ABC thermal ALD cycle for Ru on Ru(10-11) (A = Ru(dmbd)(CO)3, B = O2, C = H2), doses: 10 Pa for 2 s then 100 Pa for 10 s then 100 Pa for 10 s, with 5 s purges, dmbd: 2,3-dimethylbutadiene / a mean-field microkinetic model on RPBE//rev-vdW-DF2 (worse than guessing on published processes) (remark: this model missed its lab check; the precursor already loosens a ligand as it lands; the model has no sink for the precursor's carbon, so any that stays limits growth; saturation is unsure, as dense layers rebuild the surface; self-limited growth) / net Ru atom uptake per ALD cycle at 200 °C: 2.6 atoms/nm² / net Ru atom uptake per ALD cycle at 300 °C: 1.6 atoms/nm² / net Ru atom uptake per ALD cycle at 400 °C: 0.20 atoms/nm²